Calculated properties

[r2SCAN] m-HfO2, Nb dopant on a Hf site adjacent to a Si dopant on a Hf site, net spin 1 μB at charge 0 and 2 μB at charge -1, in a metastable form at charge -1 (remark: the host also self-traps holes; such energies were too low in their lab check): vertical emission energy for radiative capture of a hole by the defect in charge state -1 = 3.43 eV
[r2SCAN+rVV10//rev-vdW-DF2] adsorbed Si2Cl6 on Si-terminated Mo3Si(110) carrying 14.8 pre-adsorbed O per nm², 1.35 nm² cell (remark: the same calculation in rev-vdW-DF2 missed its lab check on clean surfaces; the surface itself rearranges; the layer rearranges into a lower form than its reference; the layer has a lower arrangement that the search missed; it binds differently on the clean surface): shift in adsorption energy vs. the clean surface (positive if weaker) = 0.25 eV
[r2SCAN on HSE06 geometries] AlN, Mg dopant on an Al site adjacent to an Al monovacancy, charge -1, spin 3/2, about Cs symmetry, nucleus: Al with 4 N at 1.86 to 1.89 Å, 5.01 Å from the atom with the most spin, mean of 2 alike (remark: the isotropic part lacks core polarization): ²⁷Al isotropic hyperfine coupling constant = -9.21 MHz, b(²⁷Al) = (A∥ − A_iso)/2 = 0.29 MHz
[optB88-vdW//rev-vdW-DF2] the reaction N2O* → NO* + N* on Mo(110) precovered with 2.9 (CH3)3CN per nm², 1.75 nm² cell (remark: not checked against measurements; an adsorbed state may be short-lived; it may split as it lands): reaction energy for separately adsorbed reactants and products = -2.64 eV
[PW6B95-D3(BJ)//ωB97X-D3(BJ)] gas-phase oxidative addition Ru(Me-amd)2(CO) + Si2H6 → Ru(Me-amd)2(SiH3)2(CO), Me-amd: N,N'-dimethylacetamidinate (remark: the same calculation in ωB97M-V missed its lab check on activation energies): enthalpy of activation at 298 K (singlet pathway, from separated reactants) = -27.1 kJ mol⁻¹
[r2SCAN] rhombohedral LaAlO3 in R-3c, Mg on Al's site next to N on O's site, charge +2: q_Bader(O) for one atom 2.3 Å from the defect center = -1.52 e, O QTAIM charge (single atom, 2.4 Å from the defect centre, lower-valued of 2 site types there) = -1.52 e, partial charge q from Bader analysis of one O atom 2.4 Å away from the defect center, the higher in signed value of 2 types there = -0.99 e, q_Bader(O) for one atom 2.5 Å from the defect center = -1.52 e, q_Bader(Al) for one atom 2.6 Å from the defect center = 2.47 e, q_Bader(O) for one atom 2.6 Å from the defect center = -1.52 e
[LAK on r2SCAN geometries] amorphous Ga-Zn-O with Ga:Zn = 1:1, Ga atom (bonded to 4 O; 3.75 Å from the defect) at an O vacancy holding one H (charge -1; as H on metal; the missing O was bonded to 2 Ga and 1 Zn; nearest metals Zn at 1.7 Å, Ga at 1.7 Å, Ga at 2.1 Å, Zn at 3.4 Å and Ga at 3.5 Å) (remark: such values missed their lab check; a learned potential made the glass; metals trap two of the electrons; the sign means little, as η is near 1): ⁷¹Ga quadrupole coupling C_Q (eQV_zz/h) = 21.2 MHz
[r2SCAN] amorphous In-Ga-Zn oxide (In:Ga:Zn = 1:4:1), O atom (bonded to 2 In and 1 Ga; 2.60 Å from the defect) at interstitial H (charge -1; as a hydroxyl; nearest metals Ga at 2.4 Å, Ga at 2.5 Å, In at 2.5 Å, Ga at 3.3 Å and Ga at 3.5 Å) (remark: not checked against measurements; a learned potential made the glass; the structure isn't a minimum in HSE06; metals trap two of the electrons, and in HSE06 such forms are almost never as stable as charge +1; includes a lasting rearrangement of the glass; without the cell's charged background, about 0.2 eV higher per unit of positive charge; with the core hole its sign may differ): initial-state O 1s core-level shift (CLS) from the mean O binding energy in the defect-free film = -0.46 eV, initial-state chemical shift of the O 1s XPS binding energy from the same atom's defect-free value = -0.16 eV
[r2SCAN] amorphous In-Ga-Zn-O (In:Ga:Zn = 5:1:3), O atom (bonded to 2 In and 2 Zn; 3.72 Å from the defect) at an O vacancy (charge +2; the missing O was bonded to 2 In and 2 Zn; nearest metals Zn at 1.8 Å, Zn at 2.0 Å, In at 2.4 Å, In at 2.4 Å and Ga at 3.1 Å) (remark: such values missed their lab check; a learned potential made the glass; includes a lasting rearrangement of the glass): ¹⁷O C_Q = -2.02 MHz, electric field gradient asymmetry parameter = 0.49
[r2SCAN+rVV10] Ga2O3 glass, reaction Ga-O + H2S → Ga-SH + H-O of one molecule with one Ga-O bond, mean over 3 typical bonds (remark: this method missed its lab check on reaction energies; a learned potential made the glass; the search is unsure in glasses with a metal; many such bonds gave no path; at some sites the attacked bond doesn't fully break; at some sites it includes a lasting rearrangement of the glass): energy of the product minus that of the free molecule plus the empty glass = 1.28 eV
[DD-r2SCAN] α-Al2O3 in R-3c, C on Al's site next to a vacancy of O, net spin 1 μB at charge 0 and 2 μB at charge -1 (remark: it has rearranged away from the named sites; one charge is never the lowest (negative U); the same atoms are lower as another defect; such values missed their lab check): ΔE_rel at q = 0, initial geometry q = -1 = 2.12 eV, ΔE_rel at q = -1, initial geometry q = 0 = 4.14 eV
[r2SCAN] Si in Fd-3m, substitutional Be on the Si site at the interstitial-type Frank partial dislocation, Burgers vector 1/3⟨111⟩, line along ⟨110⟩, fault plane (111), core structure: 5/7 ring, with every atom fourfold, one defect per 15.4 Å of line (remark: not checked against measurements): Fermi level above the bulk VBM at which the defect in the bulk changes between charge states 0 and -1 = 0.10 eV, Fermi level above the bulk VBM at which the defect in the bulk changes between charge states -1 and -2 = 0.29 eV
[PBE0-D3(BJ) on r2SCAN+rVV10 geometries] Zn2SiO4 glass, reaction Si-O + H2 → Si-H + H-O of one molecule with one Si-O bond, at one 1.61 Å bond picked as typical, with the attacked Si bonded to 4 O, and the leaving O to 1 Si and 2 Zn at angles of 118° and 148° to the bond (remark: a learned potential made the glass; reducing the cations instead may be far more favourable; the attacked bond doesn't fully break): calculated band gap Eg of the simulation cell (Γ point, product) = 4.94 eV
[r2SCAN] 4H-SiC, Y dopant on a Si site, on the quasi-cubic site of Si, net spin 0 μB at charge +1 and 1 μB at charge 0 (remark: the spin is unsure; may be a broken-symmetry spin state; one charge would lose its carrier to a band): mass-weighted displacement ΔQ between charge states +1 and 0 = 1.40 amu^½ Å, maximum ionic displacement between the +1 and 0 charge states = 0.14 Å
[r2SCAN] amorphous In-Ga-Zn-O (In:Ga:Zn = 1:1:2), Ga atom (bonded to 4 O; 3.55 Å from the defect) at an O vacancy (charge +2; the missing O was bonded to 1 In and 2 Zn; nearest metals Zn at 2.0 Å, Zn at 2.4 Å, In at 2.7 Å, Ga at 3.1 Å and Ga at 3.5 Å) (remark: not checked against measurements; a learned potential made the glass; without the cell's charged background, about 0.2 eV higher per unit of positive charge; with the core hole its sign may differ): initial-state Ga 1s core-level shift (CLS) from the mean Ga binding energy in the defect-free film = -0.18 eV, initial-state chemical shift of the Ga 1s XPS binding energy from the same atom's defect-free value = -0.16 eV
[TASK on r2SCAN+rVV10 geometries] 2H-MoTe2 (space group P63/mmc) with V replacing 3.12% of the Mo atoms (4.1×10²⁰ cm⁻³), bulk layered crystal, periodic array of neutral dopants, at the undoped r2SCAN+rVV10 lattice, no spin-orbit coupling (remark: the same calculation in HSE06 missed its lab check): rigid-band optical effective mass of the undoped host along the c axis at the same hole density = 1.79 mₑ, optical mass for E ⊥ c in the rigid-band model of the undoped crystal at matched hole density = 0.926 mₑ
[HSE06] alpha-quartz SiO2 in P3221, S on O's site next to a vacancy of Si, charge -1, spin 1/2, about C1 symmetry, nucleus: O with 1 Si at 1.58 Å, 2.22 Å from the atom with the most spin (remark: this charge is never the stable one): ¹⁷O isotropic hyperfine coupling constant = -137 MHz, ¹⁷O dipolar hyperfine coupling T (A∥ = a_iso + 2T) = -46.0 MHz, ¹⁷O quadrupolar coupling constant CQ = -5.12 MHz, asymmetry parameter η = 0.79, Voronoi spin population of the atom = 0.287 electrons, local s-channel spin population (PAW-sphere projection) = 0.018 electrons
[HSE06] near-interface V_Si for HfO2/SiO2 on Si0.5Ge0.5(001) with the in-plane lattice constant of Si, 7.4 Å into the Si0.5Ge0.5 from interface 1, the upper (001) face of Si0.5Ge0.5 against SiO2, at a site bonded to 4 Si (remark: one site in one model; the defect moves or rebonds away from this site; its rebonding leaves an atom further out short of a bond): total spin moment in charge state -2 = 0.00 μ_B, smallest Si-Si interatomic distance across the vacant site (charge state -2) = 2.34 Å
[optB88-vdW//rev-vdW-DF2] cyclo[CH2CH2CH2CH2CH2CH] adsorbed on Rh(100) (remark: the same calculation in rev-vdW-DF2 missed its lab check): E_f (vs. CH4(g), H2(g)) = 3.51 eV
[a mean-field microkinetic model on rev-vdW-DF2 (worse than guessing on published processes)] thermal ALD of TiSi2 on Si/Ti-terminated C54-TiSi2(131) (axes a < b < c) from TiF4, then Si2H6, doses: 10 Pa for 2 s then 100 Pa for 10 s, with 5 s purges (remark: this model missed its lab check; some by-products' volatility is assumed; whether it grows is reversed if a metal atom can join or leave the film with one halogen; saturation is unsure, as dense layers rebuild the surface; no growth of TiSi2; that may be false, as this functional puts deposition too far uphill; the outcome rests on a by-product's vapour pressure, which is very unsure): net growth per cycle (GPC) of Si at 300 °C = 0.00 atoms/nm², net growth per cycle (GPC) of Ti at 300 °C = 0.00 atoms/nm²
[r2SCAN] amorphous Ga-Zn-O with Ga:Zn = 2:1, Zn atom (bonded to 4 O; 3.52 Å from the defect) at an O vacancy (charge +2; the missing O was bonded to 2 Ga and 2 Zn; nearest metals Ga at 2.1 Å, Zn at 2.2 Å, Ga at 2.4 Å, Ga at 3.5 Å and Zn at 3.5 Å) (remark: such values missed their lab check; a learned potential made the glass; includes a lasting rearrangement of the glass): C_Q(⁶⁷Zn) = 25.1 MHz, electric field gradient asymmetry parameter = 0.70
[DD-r2SCAN] beta-Si3N4 in P6_3/m, C dopant on a Si site adjacent to a Ge dopant on a Si site, in its lowest form at each charge (remark: not checked against measurements): trap level Et − Ev (2−/−) = 4.90 eV, pressure derivative of the (-1/-2) level position above the valence-band maximum = 15 meV/GPa, pressure derivative of the (-1/-2) level depth below the conduction-band minimum = 0 meV/GPa
[r2SCAN] amorphous In-Ga-O with In:Ga = 1:1, O atom (bonded to 1 In and 2 Ga; 2.89 Å from the defect) at interstitial H (charge -1; as a hydroxyl; nearest metals In at 2.4 Å, Ga at 2.4 Å, Ga at 2.5 Å, Ga at 2.8 Å and Ga at 3.1 Å) (remark: such values missed their lab check; a learned potential made the glass; it may ionize in a larger cell; metals trap two of the electrons, and in HSE06 such forms are almost never as stable as charge +1): ¹⁷O C_Q = 4.14 MHz, electric field gradient asymmetry parameter = 0.83
[r2SCAN+rVV10] EtCOOH adsorbed on bare monoclinic ZrO2(-111), coverage 0.75 per nm², intact (remark: at best metastable, as a reacted form is lower in r2SCAN+rVV10; a bond of the surface opens): adsorption energy E_ads (negative = exothermic) = -1.90 eV